Computed values

When the (11-20) surface of RhPtCu2 in R3m (8.0 Å film) is calculated with SOGGA (remark: doubtful), the DOS near EF (about ±0.2 eV) is 1.289 states/eV per atom. We ran HISS on the (112̄0) surface plane of InVSe₂ in P6̄m2 (4.9 Å film) (remark: doubtful) and found that its calculated direct band gap is 0.837 eV. We ran r²SCAN on Si2C in P2/m and found that its lattice parameter along the a axis is 4.609 angstrom, its cell parameter along the b axis is 3.118 angstrom and its c lattice constant is 10.72 angstrom. We ran HSE06 on the (1 0 0) surface plane of TaNb₂Mo₅ in I4/mmm (6.7 Å film) and found that its calculated energy gap is 0.00 eV. We ran r²SCAN on Al substituting for In in BaCu2InS4 in I-42m (1 in 4) and found that its lattice parameter along the a axis is 6.500 angstrom, its c lattice constant is 8.322 angstrom, its average distance from the dopant site to its 4 nearest neighbors is 2.272 angstrom and its change in cell volume per atom is -1.416 %. When As substituting for Se (site 3 of 7) in Mg2Cd4HgSe7 in R3m (1 in 28) is calculated with HSE06 (remark: doubtful), the calculated maximum gap around the Fermi energy is 0.883 eV, the total magnetic moment per cell is 0.000 Bohr magnetons and the largest local spin magnetic moment μ_spin is 0.000 Bohr magnetons. We ran OFR2 on Hf₂NiP in P2₁/m and found that its DOS near EF (about ±0.2 eV) is 0.582 states/eV per atom. We ran PBEsol on Ni_Zn in PtAu₂Zn in P4mm (1 in 8) (remark: doubtful) and found that its substitutional energy is 0.79 eV. When the (0 1 0) surface plane of CsKPt₂O₄ in Amm2 (5.1 Å film) is calculated with HSE06, the calculated energy gap is 0.00 eV. We ran BEEF-vdW on the (0 0 1) surface plane of MnCoPt₂Ni₂ in P2/m (12.7 Å film) and found that its magnetization M is 1.25 μ_B/atom. When Ba₂CaTi₃F₁₈ in Immm is calculated with r²SCAN (remark: doubtful), the conduction-band effective mass is 9.04 m0. We ran BEEF-vdW on a (110) film of PtAg (about 8 Å thick ({100} on the underlying cubic axes), with Au for the outermost Ag) and found that its WF is 5.49 eV.